DFT results

Task: estimate the r²SCAN result for Mg₂CoSn₂ (space group #15).
Answer: mean Bader effective charge Q_B of Mg 1.50 e, mean Bader effective charge Q_B of Co -1.04 e and mean Bader effective charge Q_B of Sn -0.98 e

Q: What does r²SCAN give for TlHIF₇ (space group #2)?
A: The effective hole mass 21° away from the [11̄0] direction is 2.2 m₀, the effective hole mass 19° away from the [101̄] direction is 5.1 m₀ and the effective hole mass 21° away from the [101] direction is 10 m₀.

Task: estimate the r²SCAN+U result for K₄NaNp₃O₁₂ (space group #139).
Answer: E_hull 0.0 meV/atom and D_calc 5.73 g/cm3

Task: estimate the r²SCAN result for ScPdAgZn (space group F-43m).
Answer: mean Bader effective charge Q_B of Sc 1.63 e, mean Bader effective charge Q_B of Pd -1.06 e, mean Bader effective charge Q_B of Ag -0.67 e and mean Bader effective charge Q_B of Zn 0.11 e

Q: What does r²SCAN give for Sr₂Ag₃AuGa₄ (space group #115)?
A: The mean Bader effective charge Q_B of Sr is 1.42 e, the mean Bader effective charge Q_B of Ag is -0.64 e, the mean Bader effective charge Q_B of Au is -0.99 e and the mean Bader effective charge Q_B of Ga is 0.02 e.

Q: What does r²SCAN give for Rb₄LiCd₃F₁₂ (space group #229)?
A: The Cd-4d N(E_F) per eV per Cd atom is 0.39 and the F-2p N(E_F) per eV per F atom is 0.36.

Q: What does r²SCAN give for MgFe₃Rh₄ (space group #47)?
A: The ε_2^inter(0.5 eV) is 11, the ε_2^inter(0.75 eV) is 11, the ε_2^inter(1 eV) is 21, the ε_2^inter(1.25 eV) is 29, the ε_2^inter(1.5 eV) is 33 and the ε_2^inter(2 eV) is 32.

Task: estimate the r²SCAN+rVV10 result for Mg₂CdBr₆ (space group #162).
Answer: m* of holes parallel to the (001) plane 2.2 m₀ and m_h* (∥ c) 1.5 m₀

Task: estimate the r²SCAN result for Sr(SCN)2 (space group C2/c).
Answer: elastic constant C11 41.7 GPa, elastic constant C12 25.5 GPa, elastic constant C13 14.9 GPa, elastic constant C22 49.4 GPa, elastic constant C23 19.7 GPa and elastic constant C33 50.8 GPa

Task: estimate the r²SCAN+rVV10 result for K₃CuTe₂ (space group #167).
Answer: energy separation between the two highest valence bands 0.00 eV

Q: What does r²SCAN+rVV10 give for Na₂PuHf₂Se₆ (space group #12)?
A: The net magnetic moment μ is 0.00 Bohr magnetons per atom.

Task: estimate the r²SCAN result for Ti4FeRh3 (space group P4/mmm).
Answer: J_s 0.012 T and degree of spin polarisation at the Fermi energy 8 %

Q: What does r²SCAN+rVV10 give for C₄H₉Br₂NO₂Pb₂ (space group #2)?
A: The ΔH_f is -0.49 eV atom⁻¹.

Task: estimate the r²SCAN result for Ag3Mn(IO3)6 (space group P-1).
Answer: hole mass 22° off the (010) normal 7.1 m₀, effective hole mass 10° away from the [101̄] direction 11 m₀ and effective hole mass 16° away from the [111] direction 17 m₀

Q: What does r²SCAN + spin-orbit coupling give for Mo₂O₃(PO₄)₂ (space group #62)?
A: The valence-band spin-splitting energy is 0.00 meV, the α (VB spin splitting) is 0.00 eV Å, the conduction-band spin splitting Δ_c is 0.00 meV and the spin-splitting coefficient α for conduction electrons is 0.00 eV Å.

Task: estimate the r²SCAN result for CrRu3 (space group Imm2).
Answer: Cr-3d N(E_F) per eV per Cr atom 0.80 and Ru-4d N(E_F) per eV per Ru atom 0.70

Task: estimate the r²SCAN + spin-orbit coupling result for RbNaHg₂Br₆ (space group #148).
Answer: valence-band spin-splitting energy 0.00 meV, α (VB spin splitting) 0.00 eV Å, conduction-band spin splitting Δ_c 0.00 meV and spin-splitting coefficient α for conduction electrons 0.00 eV Å

Task: estimate the r²SCAN+U+rVV10 result for MnAl2I2Cl6 (space group C2/m).
Answer: average volume per atom 31.4 Å³ per atom

Q: What does r²SCAN give for Y₃Ni₂IrIn₃ (space group #189)?
A: The C_abs/V of a small sphere in water (400–700 nm) is 17 μm²/μm³ and the C_abs/V of a small sphere in water (700–1350 nm) is 7.0 μm²/μm³.

Q: What does r²SCAN give for Nb₃Ni (space group #65)?
A: The rigidity modulus is 58.6 GPa, the Young's modulus E is 159 GPa, the ν is 0.36, the D_calc is 8.72 g/cm3, the bulk modulus (K) is 185 GPa and the elastic anisotropy index Aᵁ is 0.20.

Q: What does r²SCAN give for Cs3ReO5 (space group Cmcm)?
A: The ΔH_f is -1.98 eV atom⁻¹.

Task: estimate the r²SCAN result for Ca₂PtGe (space group #11).
Answer: plasma energy 2.52 eV, Fermi velocity v_F (rms) 4.54 ×10⁵ m/s, ρλ 39.0 ×10⁻¹⁶ Ω m², lowest free-carrier plasma energy 1.05 eV, largest principal plasma frequency 4.01 eV and resistivity scaling figure of merit ρλ for the best axis 16.6 ×10⁻¹⁶ Ω m²

Q: What does r²SCAN give for Hf₃Ru₃GeSi₂ (space group #189)?
A: The C_abs/V of a small sphere in water (400–700 nm) is 11 μm²/μm³ and the C_abs/V of a small sphere in water (700–1350 nm) is 5.3 μm²/μm³.

Task: estimate the r²SCAN result for AcRhSbO (space group #129).
Answer: reflectivity (450 nm) 29 %, reflectivity (550 nm) 39 %, reflectivity (633 nm) 42 % and reflectivity (650 nm) 40 %

Q: What does r²SCAN give for Sc₆NbO₁₂ (space group #148)?
A: The plasma energy is 0.91 eV, the Fermi velocity v_F (rms) is 0.92 ×10⁵ m/s, the ρλ is 60.0 ×10⁻¹⁶ Ω m², the lowest free-carrier plasma energy is 0.87 eV, the largest principal plasma frequency is 0.93 eV and the resistivity scaling figure of merit ρλ for the best axis is 56.4 ×10⁻¹⁶ Ω m².

Q: What does r²SCAN give for La2NiTiS5 (space group Cmc21)?
A: The elastic constant C44 is 29.5 GPa, the elastic constant C55 is 53.5 GPa and the elastic constant C66 is 43.9 GPa.

Q: What does r²SCAN give for LaY₅Sc₂ (space group #55)?
A: The ⟨V_Bader⟩(La) is 39.4 Å^3, the ⟨V_Bader⟩(Y) is 30.5 Å^3 and the ⟨V_Bader⟩(Sc) is 30.3 Å^3.

Q: What does r²SCAN give for La₅Ag₄Al (space group #123)?
A: The La–Ag nearest-neighbor distance is 3.29 Å and the La–Al nearest-neighbor distance is 3.30 Å.

Q: What does r²SCAN give for 6H-perovskite LiBa₃Ir₂O₉?
A: The net magnetic moment μ is 0.00 Bohr magnetons per atom.

Task: estimate the r²SCAN result for Cu3NbTe2S2 (space group Cmm2).
Answer: energy separation between the two highest valence bands 0.00 eV

Task: estimate the r²SCAN result for Rb₂SnTe₃O₁₂ (space group #166).
Answer: energy separation between the two highest valence bands 0.00 eV

Task: estimate the r²SCAN result for Sr₂Co₄GaSi₃ (space group #99).
Answer: ΔH_f -0.38 eV atom⁻¹